First-principles data

| compound | symmetry | case | method | electronic density of states near the Fermi level (within about 0.2 eV) [states/eV per atom] |
|---|---|---|---|---|
| Mg2ZrN2 | P-3m1 | -3% uniaxial strain along [0001] | LDA | 0.243 |